Task: estimate the PBEsol on HSE06 geometries result for Sr on Hf's site next to Sr on Hf's site in HfZrO4 (Pc) (polar orthorhombic phase, Hf and Zr in alternate (001) planes, charge -1, spin 1/2, about C1 symmetry, nucleus: Hf with 7 O at 2.04 to 2.28 Å, 3.11 Å from the atom with the most spin) (remark: this charge is never the stable one; the isotropic part lacks core polarization).
Answer: isotropic ¹⁷⁷Hf hyperfine coupling a -5.09 MHz and axial ¹⁷⁷Hf hyperfine coupling b (A∥ = a + 2b) -0.23 MHz